First-principles data

At the HSE06 on r2SCAN geometries level, an In atom (bonded to 5 O; 3.42 Å from the defect) at an O vacancy with one H 2.5 Å away (charge -1; as H on metal; the missing O was bonded to 2 Ga and 1 Zn; the metals nearest to the vacant site are Ga at 1.4 Å, Zn at 1.6 Å, Ga at 2.9 Å, Ga at 3.4 Å and Zn at 3.4 Å) in amorphous In-Ga-Zn-O (In:Ga:Zn = 2:3:1) (remark: such values missed their lab check, which had only other elements; a learned potential made the glass; metals trap two of the electrons, and in HSE06 such forms are almost never as stable as charge +1) shows a ¹¹⁵In quadrupole coupling C_Q (eQV_zz/h) of -413 MHz.
At the PBEsol on r2SCAN geometries level, a Rh_C center in NbC (columbium carbide) (Fm-3m, no. 225) (remark: not checked against measurements; the ideal crystal is unstable in this method) shows a defect formation energy of dissolved Rh, carbon chemical potential from diamond, Rh from its bulk of 3.45 eV.
According to HSE06 on r2SCAN geometries, a hydroxyl's O at interstitial H (charge -1; with two electrons trapped on metals) in amorphous ternary oxide containing indium and zinc in a mole ratio of 1 to 1 (remark: such values missed their lab check; a learned potential made the glass; most sites may ionize in a larger cell; some sites aren't minima in HSE06; most sites include a lasting rearrangement of the glass; most sites are probably less stable than at charge +1) has an average absolute quadrupolar coupling constant C_Q of O-17, 7 sites bonded to 3 In of 5.35 MHz, a ¹⁷O NMR quadrupolar coupling magnitude abs(C_Q), averaged over the 3 sites with 1 O–In and 2 O–Zn bonds each of 5.55 MHz and an average absolute quadrupolar coupling constant C_Q of O-17, 4 sites bonded to 3 Zn of 5.01 MHz.
According to r2SCAN with HSE06 band edges, an Ar_i center in Zn4SeS3 (P-43m, no. 215) (chemically ordered alloy) (remark: the carriers may be the host's own; a lower state may be missing) has a zero-phonon transition energy for electron capture by the q = +2 defect of 1.92 eV, a Franck–Condon shift for electron capture at charge +2 of 1.67 eV, an average phonon energy for electron capture in charge state +2 of 27 meV, a lower-bound Huang-Rhys factor for capture of an electron by the defect with charge +2 of 62.8 and a classical activation energy for non-radiative electron capture by a centre of charge +2 of 0.01 eV.
At the optB86b-vdW level, a bilayer of MoSSe (S-Mo-Se from the bottom) on MoSSe (Se-Mo-S from the bottom) sliding from AbA BcB to AbA CaC stacking (under a vertical pressure of 4 GPa, sites lettered from the bottom, anions in capitals) (remark: not checked against measurements; sensitive to the choice of valence shells) shows a barrier to relative in-plane translation of the layers of 40.51 meV per unit cell, an area-normalised energy barrier to interlayer sliding of 4.496 meV/Å² and an ideal interlayer shear strength of 1210 MPa.
According to TASK on r2SCAN geometries, C-doped GaAlAs2 (P-4m2, 1.4×10²¹ cm⁻³, 6.25% of As sites substituted) (periodically doped ordered alloy, neutral impurities, r2SCAN cell parameters from before doping, excluding SOC) (remark: not checked against measurements) has a free holes per dopant of 1.
According to rev-vdW-DF2, the reaction Al(N(CH3)2)(dmap)* → Al(dmap)* + N(CH3)2* on Al-terminated NiAl(100) (dmap: 1-dimethylamino-2-propoxide) has an Al-N bond length in the transition state (breaking bond) of 3.37 Å, a magnitude of the imaginary frequency at the transition state in the rigid-slab approximation of 112 cm-1 and a ZPVE correction to the forward barrier height of -0.07 eV.
At the LAK with a full core hole on r2SCAN geometries level, an O atom (of a hydroxyl; neighbours Ga at 1.93 Å (which has 5 O), In at 2.30 Å (6 O); H at 0.967 Å; 0.97 Å from the defect) at interstitial H (charge +1; as a hydroxyl; nearest metals Ga at 2.4 Å, In at 2.8 Å, Ga at 2.8 Å, Ga at 3.0 Å and In at 3.1 Å) in amorphous In-Ga-Zn oxide (In:Ga:Zn = 1:4:1) (1 eV broadening, energy scale calibrated to ZnO's measured peak) (remark: not checked against measurements; a learned potential made the glass) shows a σ_peak (O K-edge absorption, 1st of 3 peaks) of 1.65 Mb, a cross section at the 2nd of 3 maxima in the O K-edge NEXAFS of 0.72 Mb and an O K-edge XANES peak cross-section (peak 3 of 3) of 0.45 Mb.
At the r2SCAN ΔSCF on r2SCAN+rVV10 geometries level, a Si atom (in Cl5Si2; bonded to 2 Cl and Si, and to S of the surface) of the adsorbed product of the step S-H* + Si2Cl6 → S-Si(SiCl3)Cl2* + HCl (SiCl3 = trichlorosilyl) on zinc-blende ZnS(110), with one H2S for each top Zn, a third of them split into SH and H (coverage 0.82 per nm²) (remark: not checked against measurements; the surface is metastable, as it has a lower form; the product may have lower forms) shows a Si 2p3/2 core-electron binding energy shift (ΔCEBE) relative to Si bound to 3 Cl and Si in an isolated Si2Cl6 molecule of -2.22 eV, an initial-state contribution to the Si 2p3/2 core-level shift relative to Si bonded to 3 Cl and Si in gas-phase Si2Cl6 of -0.83 eV and a final-state contribution to the Si 2p3/2 core-level shift relative to Si bonded to 3 Cl and Si in gas-phase Si2Cl6 of -1.39 eV.
At the DFT-r2SCAN level, an O atom (bonded to 4 In; 2.59 Å from the defect) at an O vacancy holding two H (charge 0; as two H on metals; the missing O was bonded to 4 In; nearest metals In at 2.1 Å, In at 2.2 Å, In at 2.4 Å, In at 2.9 Å and In at 3.9 Å) in amorphous In2O3 (remark: not checked against measurements; a learned potential made the glass; with the core hole its sign may differ) shows an O 1s XPS binding energy shift (initial-state approximation) referenced to the mean of all O sites in the defect-free film of -0.12 eV and a change in the atom's initial-state O 1s binding energy on introducing the defect of -0.30 eV.
At the r2SCAN+rVV10 level, the reaction Hf* + F* + CF3COOH(g) → Hf(CF3COO)* + HF(g) at a top Hf atom (originally bonded to 6 F; already out on the surface, 6.3 Å from its lattice site) on fluorinated m-HfO2(-111), F areal density 18.3 × 10¹⁴ cm⁻² (with surface reconstruction, 1.31 nm² surface cell) (remark: not checked against measurements; the surface has many rebuilt forms, and lower ones may exist; the surface is metastable, as it has a lower form) shows a ligand uptake energy (negative = exothermic) of -0.38 eV.
At the harmonic transition-state theory on r2SCAN+rVV10//rev-vdW-DF2 level, the dissociation of adsorbed Ir(CH2CHCH2)3 into adsorbed Ir(CH2CHCH2)2(CH2CCH2) and H on CH3C-precovered Ir(111) (5.0 CH3C per nm²) (simulation cell of 1.61 nm² in the surface plane) (remark: the same calculation in rev-vdW-DF2 missed its lab check on clean surfaces' barriers; the barrier may be too low, as DFT didn't follow the whole path; any barrier to entering the layer is left out) shows a log₁₀ of the reaction probability per gas-surface collision at 300 °C, without blocking by the layer of 0.0.
At the r2SCAN+rVV10 level, SiMe3(NMe2) adsorbed on α-cristobalite SiO2(101) with 4.9 Cl per nm² (coverage 0.61 per nm², intact) shows a closest nonbonded contact between adsorbate N and surface Cl of 3.20 Å.
At the DFT-r2SCAN level, an O atom (bonded to 4 In; 3.26 Å from the defect) at interstitial H (charge -1; as H on metal; nearest metals In at 1.7 Å, Ga at 2.6 Å, In at 2.8 Å, In at 3.0 Å and In at 3.4 Å) in amorphous In-Ga oxide (In:Ga = 2:1) (remark: not checked against measurements; a learned potential made the glass; usually not the lowest form at this charge; includes a lasting rearrangement of the glass; without the cell's charged background, about 0.2 eV higher per unit of positive charge; with the core hole its sign may differ) shows an O 1s XPS binding energy shift (initial-state approximation) referenced to the mean of all O sites in the defect-free film of 0.36 eV and a change in the atom's initial-state O 1s binding energy on introducing the defect of 0.27 eV.
According to HSE06 (partly with r2SCAN force constants) + T-matrix, a Ge_Al center in α-aluminum(III) oxide (R-3c, no. 167) (charge state -1) (remark: not checked against measurements; the defect's scattering is probably a little low; a charged defect's resonance can depend on the cell's size) has a lowest resonance frequency of phonon scattering from scattering phase shifts, sharp and broad resonances alike of 4.0 THz.
According to r2SCAN on HSE06 geometries, the (F_O + Al_Zr) complex in baddeleyite (zirconium(IV) oxide) (charge +1, spin 1/2, on the O site with 3 Zr at a mean 2.09 Å, about C1 symmetry, nucleus: F with 2 Zr at 2.22 to 2.23 Å and 1 Al at 2.38 Å, part of the defect, 2.64 Å from the atom with the most spin) (remark: a lower, rearranged state exists) has a Voronoi spin population of the atom of 0.002 electrons.
According to DFT-PBEsol, diffusive transport of manganese in the bulk of ruthenium (remark: the same calculation in r2SCAN missed its lab check) has a migration energy of the Mn–vacancy pair on Ru sites of 2.14 eV.
At the optB88-vdW//rev-vdW-DF2 level, N(CH3)2 adsorbed on the Al/Ru-terminated RuAl(110) surface (remark: the same calculation in rev-vdW-DF2 missed its lab check) shows a reaction energy to form it from the gases CH4, NH3 and H2 of 1.21 eV.
According to DFT-r2SCAN, an O atom (bonded to 1 In, 1 Ga and 2 Zn; 3.13 Å from the defect) at an O vacancy holding one H (charge -1; as H on metal; the missing O was bonded to 3 In; nearest metals In at 1.7 Å, In at 1.8 Å, In at 2.2 Å, Zn at 3.1 Å and In at 3.2 Å) in amorphous InGaZnO4 (remark: such values missed their lab check; a learned potential made the glass; it may ionize in a larger cell; metals trap two of the electrons, and in HSE06 such forms are almost never as stable as charge +1) has a ¹⁷O quadrupolar coupling constant C_Q of -2.25 MHz and a η (EFG) of 0.60.
According to DFT-r2SCAN, a Ga atom (bonded to 5 O; 3.65 Å from the defect) at an O vacancy (charge 0; the missing O was bonded to 1 In and 2 Ga; nearest metals In at 1.4 Å, Ga at 1.5 Å, Ga at 2.5 Å, In at 3.4 Å and Ga at 3.6 Å) in amorphous ternary oxide containing indium and gallium in a mole ratio of 1 to 5 (remark: not checked against measurements; a learned potential made the glass; with the core hole its sign may differ) has a Ga 1s XPS binding energy shift (initial-state approximation) referenced to the mean of all Ga sites in the defect-free film of 0.51 eV and a change in the atom's initial-state Ga 1s binding energy on introducing the defect of -0.04 eV.
According to RPBE//rev-vdW-DF2, the reaction Al(N(CH3)2)I* → Al(N(CH3)2)* + I* on Al/Cu-terminated η2-CuAl(001) (axes b < c < a) (remark: this method puts whole depositions too far uphill) has a reaction energy for separately adsorbed reactants and products of 0.22 eV.
According to rev-vdW-DF2, Cu(P(CH3)3)Cp adsorbed on Al-terminated θ-CuAl2(001) precovered with 15.9 Al per nm² (simulation cell of 1.83 nm² in the surface plane) (remark: this method missed its lab check on clean surfaces) has a formation energy (against Cu(P(CH3)3)Cp(g)) of -1.96 eV and a shift in adsorption energy vs. the clean surface (positive if weaker) of -0.20 eV.
According to DFT-HSE06, an O vacancy near the interface of Hf0.5Zr0.5O2 on SiO2 on Si(001) (0.2 Å into the Si from interface 4, the lower (001) face of Si against SiO2, at a site bonded to 2 Si) (remark: one site in one model; one charge is only metastable; this method missed its lab check) has an optical (vertical) transition level ε_opt(-2→-1) above the valence band edge of Si of 0.82 eV, a reorganization energy in the final charge state, q = -2 → -1 of 0.48 eV and a mass-weighted distortion ΔQ (-1/-2) of 3.4 amu^½ Å.
At the DD-PBE0 level, interstitial H in amorphous In-Sn-Zn-O with an In:Sn:Zn atomic ratio of 1:1:1 (EF = E_CBM, μ = ½E(H2)) (remark: a learned potential made the glass; not checked against measurements) shows a std. dev. over samples of E_f at the most stable site, charge +1 of 0.15 eV and a σ(E_f) across samples (lowest-energy site, q = -1, only the hydride for q = -1) of 0.25 eV.
According to DFT-r2SCAN, the (S_C + Al_C) complex in diamond (carbon) (charge state -1) (remark: such values missed their lab check; one k-point can split like atoms by about 0.3 eV) has an initial-state C 1s core-level binding-energy shift relative to the perfect crystal (single atom 2.1 Å from the defect center, lower value of the 2 inequivalent sites at that distance) of -3.03 eV, an initial-state C 1s core-level binding energy shift relative to the pristine crystal for an atom 2.1 Å from the defect center (higher value of 2 inequivalent site types at that distance) of -0.12 eV, a carbon 1s initial-state chemical shift in binding energy, referenced to the perfect lattice and averaged over the 2 atoms in the lower-valued of 2 distinct sets lying 2.2 Å from the centre of the defect of -2.85 eV, a mean C 1s BE shift vs. defect-free bulk in the initial-state approximation (2 atoms 2.2 Å from the defect centre, higher-valued of 2 groups at this distance) of -2.02 eV, an average change in carbon 1s binding energy from its perfect-crystal value for 2 atoms 2.6 Å from the defect center (initial-state approximation) of -0.71 eV and an average change in carbon 1s binding energy from its perfect-crystal value for 2 atoms 2.8 Å from the defect center (initial-state approximation) of -0.99 eV.
According to PBEsol on r2SCAN+rVV10 geometries, a shorted capacitor of polar (Pca21) Hf0.5Zr0.5O2 (001) between Ti-ended TiN(111) electrodes (8 cation planes thick, ordered alloy, rock-salt TiN strained to fit the film, abrupt single-domain model, polarization counted from cubic fluorite, with W in place of the metal of the electrode's first plane at its top interface, at the top electrode) (remark: the same calculation in r2SCAN+rVV10 missed its lab check; includes any change in the interface's bonding) has a change in the interfacial barrier EC − EF on ferroelectric switching (P away from minus toward the electrode) of -0.26 eV.
At the PBE0-D3(BJ)//ωB97X-D3(BJ) level, the gas-phase ion-pair formation e⁻ + P(OH)(OiPr)2 → P(OH)(OiPr)⁺ + OiPr⁻ + e⁻ (remark: not checked against measurements) shows a 0 K thermochemical limit for the reaction of 8.79 eV.
According to RPBE//rev-vdW-DF2, the reaction AlH3(N(CH3)3)* → AlH3* + N(CH3)3* on Al/Ir-terminated IrAl(110) precovered with 6.8 Cl per nm² (simulation cell of 1.02 nm² in the surface plane) (remark: any barrier to entering the layer is left out) has an energy of the activated complex relative to the reactant in the gas phase of -1.50 eV.
According to rev-vdW-DF2, SiH3SiH(ads) → SiH3(ads) + SiH(ads) on ScSi(010) (Sc/Si termination, cell axes c < a < b) (remark: the saddle has no imaginary mode on a rigid slab) has a dTS(Si–Si) of the breaking bond of 3.12 Å, a net atomic Bader charges summed over the adsorbate in the transition state of -1.49 e and a ZPVE correction to the forward barrier height of -0.04 eV.
At the r2SCAN+rVV10 level, a freestanding (-111)-oriented monoclinic ZrO2 (P21/c) thin film with a thickness of 6 cation layers (2 H2O adsorbed per face, 2 Gd for Zr and 1 O vacancy per 44 Å² cell, dopants in the second cation layer) (remark: not checked against measurements; sensitive to the arrangement of H) shows a change in the vacuum level difference across the slab relative to the undoped slab (surface closer to the dopants minus surface farther away) of -0.39 eV.
At the DFT-HSE06 level, a Pd_Ga center in GaP (gallium monophosphide) (most stable configuration of each charge state) (remark: not checked against measurements) shows a formation energy change ΔE_form at the VBM for defect charge -2 and a -1.5% hydrostatic change in cell volume of -4 meV, a formation energy change ΔE_form at the VBM for defect charge -2 and a +1.5% hydrostatic change in cell volume of 1 meV, a formation energy shift for q = -2 at EF = EV under -2% in-plane biaxial strain on (001), energetically preferred orientation of -238 meV, a formation energy shift for q = -2 at EF = EV under +2% in-plane biaxial strain on (001), energetically preferred orientation of -422 meV, a ΔE_form (-1% strain, uniaxial stress ∥ [110], q = -2, EF at VBM, most stable orientation) of -165 meV and a ΔE_form (+1% strain, uniaxial stress ∥ [110], q = -2, EF at VBM, most stable orientation) of -104 meV.
At the DD-r2SCAN level, the (S_Si + As_Si) complex in Si (elemental silicon) (most stable configuration of each charge state) shows a lowest of the three principal elastic dipole components, charge +1, Fermi level pinned to the VBM (positive = lattice dilation) of -3.5 eV, a middle of the three eigenvalues of the elastic dipole P, charge state q = +1, Fermi level pinned at the VBM, P > 0 for expansion of -3.5 eV and a P1 in the +1 charge state for EF = Ev (elastic dipole principal values ordered P1 ≥ P2 ≥ P3, positive for dilatation of the crystal) of 13.6 eV.